Calculated properties

crystal & system & method & remark & ⁶⁹Ga isotropic hyperfine coupling [MHz] & Ga-69 dipolar hyperfine constant A_dip (A∥ = A_iso + 2A_dip) [MHz] \\
\hline
monoclinic Ga2O3 & potassium-on-gallium substitution, charge +1, spin 3/2, on the Ga site with 4 O at a mean 1.84 Å, about C1 symmetry, nucleus: Ga with 6 O at 1.88 to 2.11 Å, 5.07 Å from the atom with the most spin & DD-PBE0 on HSE06 geometries & a lower, rearranged state exists; the isotropic part lacks core polarization & -32.9 & -0.61 \\